Calculated properties

orthorhombic Si2CN4 (Aea2, #41)
functional: DFT-PBEsol
average electron effective mass: 1.00 m₀

rhombohedral CdSiN2 (R3m, #160), +1% (0001) biaxial strain, out-of-plane dimension fixed
functional: DFT (LDA)
strain energy per atom: 1.694 meV per atom
direction-averaged in-plane stress σip (positive for tension): 3.304 GPa

tetragonal IrPt2NiGe2 (P-4m2, #115)
functional: DFT-r2SCAN
electronic DOS in a window of about ±0.2 eV centered on the Fermi energy: 0.360 states/eV per atom

LaHfNO2 (I212121)
functional: DFT-PBEsol
formation energy per atom: -2.9 eV/atom

CsFeTe2O6 (P63mc)
functional: PBE+U
length of lattice vector a: 5.790 angstrom
lattice parameter c: 13.23 angstrom

antiperovskite Ca3SnO, [001]–[110] shear strain: +2.25%
functional: DFT-HSE06
calculated lowest direct band-gap energy E_dir: 0.234 eV

cubic TiIr4Al (F-43m, #216), lattice fixed to that of TiCo4Al
functional: DFT-r2SCAN
electronic DOS in a window of about ±0.2 eV centered on the Fermi energy: 0.532 states/eV per atom

L21 TiFe2Sn, biaxial ε∥ = -2.4%, (001) plane
functional: DFT-r2SCAN
density ρ: 8.854 g/cc
mean nearest-neighbor separation: 2.570 angstrom
min. Ti–1NN distance: 2.570 angstrom
longest Ti bond length in the first coordination shell: 2.570 angstrom
(001) out-of-plane strain: 1.732 %